formula  symmetry  functional  modulus of rigidity (Hill average) [GPa]  VRH Young's modulus [GPa]  ν_VRH  longitudinal wave velocity of the polycrystalline aggregate [km s⁻¹]  transverse acoustic velocity vT in polycrystalline form [km s⁻¹]  elastic-constant Debye temperature TD [K]
Zr2PtNi  Amm2  PET-OMat-S (machine-learned potential)  42.87  117.5  0.370  4.558  2.072  264.7